formula & space group & theory & mean atomic volume [Å^3/atom] \\
\hline
rhombohedral La4Ac & R-3m & r2SCAN+rVV10 & 37.7 \\